Simulation summary

Task: estimate the transition-state theory on r2SCAN+rVV10 result for the reaction Si-Si + NH3 → Si-NH2 + H-Si of one molecule with one Si-Si bond in Si44O66 model of amorphous SiOₓ with x = 1.5 (one scissile bond of 2.42 Å chosen for a low-energy transition state, 2 O and 2 Si around the attacked Si, 2 O and 2 Si around the leaving Si at 101°, 105° and 125° to the scissile bond) (remark: not checked against measurements; the glass is a bond-switching model; other bonds change too; may be several orders of magnitude too high; the search may have missed a lower form; no tunnelling or back reaction).
Answer: reaction rate per bond at 25 °C in equilibrium with a gas reservoir at 1 bar (log10 of the value in s⁻¹) -25.9

Task: estimate the transition-state theory on r2SCAN+rVV10 result for the reaction Ta-O + NH3 → Ta-NH2 + H-O of one molecule with one Ta-O bond in Ta2O5 glass (for one 2.04 Å Ta–O bond chosen for its low-energy transition state, attacked Ta coordinated by 6 O, leaving O by 2 Ta, Ta–O–Ta angle 159°) (remark: not checked against measurements; a learned potential made the glass; other bonds change too; may be several orders of magnitude too high; the search is unsure in glasses with a metal; rough, as the saddle's unstable mode wasn't resolved; the attacked bond doesn't fully break; includes a lasting rearrangement of the glass; a higher saddle may lie on the way; no tunnelling or back reaction).
Answer: reaction rate per bond at 25 °C in equilibrium with a gas reservoir at 1 bar (log10 of the value in s⁻¹) 2.3

Task: estimate the transition-state theory on r2SCAN+rVV10 result for the reaction Mg-O + H2O → Mg-OH + H-O of one molecule with one Mg-O bond in MgSiO3 glass (at one 1.91 Å bond chosen for a low-lying TS, where the attacked Mg has 5 O neighbors and the leaving O has 1 Si and 2 Mg, at 88° and 170° to the bond) (remark: not checked against measurements; a learned potential made the glass; other bonds change too; may be several orders of magnitude too high; the search is unsure in glasses with a metal; the attacked bond doesn't fully break; no tunnelling or back reaction).
Answer: reaction rate per bond at 25 °C in equilibrium with a gas reservoir at 1 bar (log10 of the value in s⁻¹) 3.7

Q: What does transition-state theory on r2SCAN+rVV10 give for the reaction Si-O + H2 → Si-H + H-O of one molecule with one Si-O bond in Si28B6P4O75 model of BPSG with three B and two P for every 14 Si (attack at Si 4-fold coordinated by O, leaving O linked to 1 B and 1 Si with a 121° bond angle, one 1.62 Å bond chosen for low product energy) (remark: not checked against measurements; the glass is a bond-switching model; other bonds change too; includes a lasting rearrangement of the glass; no tunnelling or back reaction)?
A: The reaction rate per bond at 400 °C in equilibrium with a gas reservoir at 1 bar (log10 of the value in s⁻¹) is -10.9 and the reaction rate per bond at 900 °C in equilibrium with a gas reservoir at 1 bar (log10 of the value in s⁻¹) is -3.4.

Q: What does transition-state theory on r2SCAN+rVV10 give for the reaction Hf-O + NH3 → Hf-NH2 + H-O of one molecule with one Hf-O bond in HfSiO4 glass (for one representative 2.16 Å Hf–O bond, attacked Hf coordinated by 7 O, leaving O by 3 Hf, at 90° and 147° to the breaking bond) (remark: not checked against measurements; a learned potential made the glass; other bonds change too; the search is unsure in glasses with a metal; the attacked bond doesn't fully break; no tunnelling or back reaction)?
A: The reaction rate per bond at 400 °C in equilibrium with a gas reservoir at 1 bar (log10 of the value in s⁻¹) is -4.9 and the reaction rate per bond at 900 °C in equilibrium with a gas reservoir at 1 bar (log10 of the value in s⁻¹) is -0.8.

Task: estimate the transition-state theory on r2SCAN+rVV10 result for the reaction Si-O + H2O → Si-OH + H-O of one molecule with one Si-O bond in CaMgSi2O6 glass (at one typical 1.59 Å bond of the attacked SiO4 unit, leaving O shared by 1 Si and 2 Ca, its other bonds at 129° and 130° to this one) (remark: not checked against measurements; a learned potential made the glass; other bonds change too; the search is unsure in glasses with a metal; the highest of 2 saddles; the attacked bond doesn't fully break; a higher saddle may lie on the way; no tunnelling or back reaction).
Answer: reaction rate per bond at 400 °C in equilibrium with a gas reservoir at 1 bar (log10 of the value in s⁻¹) -1.5 and reaction rate per bond at 900 °C in equilibrium with a gas reservoir at 1 bar (log10 of the value in s⁻¹) 1.3

Task: estimate the transition-state theory on r2SCAN+rVV10 result for the reaction Si-O + H2O → Si-OH + H-O of one molecule with one Si-O bond in Zn2SiO4 glass (at one typical 1.66 Å bond of the attacked SiO4 unit, leaving O shared by 2 Si and 1 Zn, its other bonds at 120° and 121° to this one) (remark: not checked against measurements; a learned potential made the glass; other bonds change too; may be several orders of magnitude too high; the search is unsure in glasses with a metal; the highest of 2 saddles; rough, as the saddle's unstable mode wasn't resolved; includes a lasting rearrangement of the glass; no tunnelling or back reaction).
Answer: reaction rate per bond at 25 °C in equilibrium with a gas reservoir at 1 bar (log10 of the value in s⁻¹) -21.0

Q: What does transition-state theory on r2SCAN+rVV10 give for the reaction Zr-O + H2O → Zr-OH + H-O of one molecule with one Zr-O bond in amorphous ZrO2 (at one 2.05 Å bond picked as typical, with the attacked Zr bonded to 6 O, and the leaving O to 3 Zr at angles of 99° and 125° to the bond) (remark: not checked against measurements; a learned potential made the glass; other bonds change too; may be several orders of magnitude too high; the search is unsure in glasses with a metal; the attacked bond doesn't fully break; no tunnelling or back reaction)?
A: The reaction rate per bond at 25 °C in equilibrium with a gas reservoir at 1 bar (log10 of the value in s⁻¹) is -25.7.

Task: estimate the transition-state theory on r2SCAN+rVV10 result for the reaction Si-O + HF → Si-F + H-O of one molecule with one Si-O bond in amorphous Al2SiO5 (at one 1.7 Å bond picked as typical, with the attacked Si bonded to 4 O, and the leaving O to 2 Si and 1 Al at angles of 92° and 139° to the bond) (remark: not checked against measurements; a learned potential made the glass; other bonds change too; may be several orders of magnitude too high; the search is unsure in glasses with a metal; includes a lasting rearrangement of the glass; no tunnelling or back reaction).
Answer: reaction rate per bond at 25 °C in equilibrium with a gas reservoir at 1 bar (log10 of the value in s⁻¹) -11.4

Task: estimate the transition-state theory on r2SCAN+rVV10 result for the reaction Ga-O + H2O → Ga-OH + H-O of one molecule with one Ga-O bond in Ga2O3 glass (at one Ga–O–Ga linkage of 103°, 1.79 Å breaking bond selected for a low-energy final state, target Ga bonded to 4 O, leaving O to 2 Ga) (remark: not checked against measurements; a learned potential made the glass; other bonds change too; may be several orders of magnitude too high; the search is unsure in glasses with a metal; the attacked bond doesn't fully break; no tunnelling or back reaction).
Answer: reaction rate per bond at 25 °C in equilibrium with a gas reservoir at 1 bar (log10 of the value in s⁻¹) 4.4

Q: What does transition-state theory on r2SCAN+rVV10 give for the reaction Al-O + H2O → Al-OH + H-O of one molecule with one Al-O bond in Al2O3 glass (one bond chosen for a low-lying TS, d(Al–O) = 1.72 Å, ∠Al–O–Al = 127° and 148° from this bond, 4 O on the attacked Al, 3 Al on the leaving O) (remark: not checked against measurements; a learned potential made the glass; other bonds change too; may be several orders of magnitude too high; the search is unsure in glasses with a metal; the attacked bond doesn't fully break; includes a lasting rearrangement of the glass; a higher saddle may lie on the way; no tunnelling or back reaction)?
A: The reaction rate per bond at 25 °C in equilibrium with a gas reservoir at 1 bar (log10 of the value in s⁻¹) is 5.6.